DFT results

amorphous In-Ga oxide (In:Ga = 1:1), O atom (bonded to 3 In and 1 Ga at 1.94 to 2.25 Å), defect-free, quenched sample 8 by DFT-r2SCAN (remark: such values missed their lab check; a learned potential made the glass; the sign means little, as η is near 1) → ¹⁷O QCC (C_Q) -2.15 MHz, electric-field-gradient (EFG) asymmetry η 0.91
amorphous In-Ga-Zn oxide (In:Ga:Zn = 3:1:1), O atom (bonded to 2 In and 2 Zn; 3.91 Å from the defect) at an O vacancy with one H 2.9 Å away (charge -1; as H on metal; the missing O was bonded to 2 In, 1 Ga and 1 Zn; the metals nearest to the vacant site are In at 1.4 Å, Ga at 1.7 Å, In at 2.5 Å, Zn at 2.5 Å and In at 3.6 Å) by DFT-r2SCAN (remark: such values missed their lab check; a learned potential made the glass; metals trap two of the electrons, and in HSE06 such forms are almost never as stable as charge +1) → ¹⁷O QCC (C_Q) 1.25 MHz, electric-field-gradient (EFG) asymmetry η 0.71
amorphous In-Zn oxide (In:Zn = 5:1), O atom (bonded to 3 In and 1 Zn; 3.77 Å from the defect) at an O vacancy (charge +2; the missing O was bonded to 1 In and 2 Zn; nearest metals Zn at 2.0 Å, Zn at 2.1 Å, In at 2.3 Å, Zn at 3.2 Å and In at 3.6 Å) by HSE06 on r2SCAN geometries (remark: such values missed their lab check; a learned potential made the glass) → ¹⁷O QCC (C_Q) -1.06 MHz
amorphous Ga-Zn mixed oxide with a molar Ga-to-Zn ratio of 5:1, O atom (bonded to 3 Ga; 2.96 Å from the defect) at an O vacancy holding one H (charge +1; as H on metal; the missing O was bonded to 2 Ga and 1 Zn; nearest metals Ga at 1.6 Å, Zn at 2.3 Å, Ga at 2.8 Å, Ga at 2.8 Å and Ga at 3.2 Å) by HSE06 on r2SCAN geometries (remark: such values missed their lab check; a learned potential made the glass) → ¹⁷O QCC (C_Q) 5.57 MHz
amorphous In-Zn mixed oxide with a molar In-to-Zn ratio of 1:1, O atom (bonded to 3 In; to 3 In and 1 Zn without the defect; 2.33 Å from the defect) at an O vacancy (charge +2; the missing O was bonded to 4 In; nearest metals In at 1.7 Å, In at 2.5 Å, In at 2.7 Å, In at 2.7 Å and Zn at 3.5 Å) by HSE06 on r2SCAN geometries (remark: such values missed their lab check; a learned potential made the glass; the structure isn't a minimum in HSE06) → ¹⁷O QCC (C_Q) 6.14 MHz
amorphous Ga-Zn mixed oxide with a molar Ga-to-Zn ratio of 2:1, O atom (bonded to 3 Ga at 1.86 to 1.95 Å) (the higher in coupling of 2 such), defect-free, melt-quenched sample 5 by DFT-r2SCAN (remark: such values missed their lab check; a learned potential made the glass) → ¹⁷O QCC (C_Q) 6.11 MHz, electric-field-gradient (EFG) asymmetry η 0.39
amorphous Ga-Zn mixed oxide with a molar Ga-to-Zn ratio of 1:1, O atom (bonded to 3 Ga; 2.95 Å from the defect) at an O vacancy (charge +2; the missing O was bonded to 2 Ga and 1 Zn; nearest metals Ga at 1.9 Å, Zn at 2.0 Å, Ga at 2.7 Å, Ga at 3.3 Å and Zn at 3.4 Å) by HSE06 on r2SCAN geometries (remark: such values missed their lab check; a learned potential made the glass) → ¹⁷O QCC (C_Q) 6.20 MHz
a-In–Ga–Zn–O with cation ratio In:Ga:Zn = 3:2:1, O atom (bonded to 1 In and 2 Ga at 1.85 to 2.09 Å), defect-free, melt-quenched sample 8 by HSE06 on r2SCAN geometries (remark: such values missed their lab check; a learned potential made the glass) → ¹⁷O QCC (C_Q) 5.03 MHz
a-In–Ga–Zn–O with cation ratio In:Ga:Zn = 2:3:1, O atom (bonded to 2 In and 1 Ga; 2.82 Å from the defect) at interstitial H (charge -1; as a hydroxyl; nearest metals Ga at 2.3 Å, In at 2.8 Å, In at 2.8 Å, In at 2.9 Å and Ga at 2.9 Å) by DFT-r2SCAN (remark: such values missed their lab check; a learned potential made the glass; metals trap two of the electrons, and in HSE06 such forms are almost never as stable as charge +1; includes a lasting rearrangement of the glass) → ¹⁷O QCC (C_Q) 4.13 MHz, electric-field-gradient (EFG) asymmetry η 0.66